Calculated properties

crystal & case & method & remark & direct multiphonon-emission cross section for valence-band hole capture at 300 K, q = -1 [cm²] \\
\hline
hexagonal gallium(III) nitride & O-Li pair (O_N–Li_Ga), spin state with total moment 1 μB for defect charge 0 and 0 μB for defect charge -1 & DD-r2SCAN + one-dimensional multiphonon theory with HSE06 coupling & from an extrapolated curve; near or past the s-wave limit, so it only shows fast capture; such values missed their lab check badly, and real capture can be far faster & 1.4e-14 \\